First-principles data

Compound; Space group; System; measured; Method; Remark; Result
Al₇CoTa₂Ti₂; Imm2, no. 44; -; -; PET-OMat-S (machine-learned potential); -; bulk modulus 126 GPa
ZnS; P6₃mc, no. 186; (0001) biaxial strain, ε = +2%; ZnS (sphalerite, F-43m): band gap = 3.8 eV (p-type); r²SCAN; -; calculated smallest direct gap 2.492 eV
BiTl₂IrO₈; Cmmm, no. 65; -; -; r²SCAN; -; "density of states within about 0.4 eV of the Fermi level 0.138 states/eV per atom; spin polarisation near the Fermi level 31.89 %; largest spin moment on one atom 1.097 μB"
NiRuY₂Ge₄; Amm2, no. 38; -; -; r²SCAN; -; energy of formation -0.68 eV/atom
InRhCe; P6̄2m, no. 189; (0001) biaxial strain, ε = -1.5%; -; SOGGA11; -; "density of states within about 0.2 eV of the Fermi level 1.539 states/eV per atom; energy relative to the unstrained cell 3.838 meV/atom; mean in-plane stress, positive in tension -1.312 GPa"
PdLaSi₂; Cmcm, no. 63; (001) biaxial strain, ε = +1.5%; -; HSE06; -; volume 19.8 Å³/atom
Co5Pt4Ni; Pmmm; -; -; HSEsol; -; calculated band gap 0.00 eV
PbFI; -; two-dimensional crystal, uniaxial strain εyy = +2%, y in-plane and ⊥ shortest lattice vector; -; r²SCAN; without LO-TO splitting; top optical phonon 329 cm-1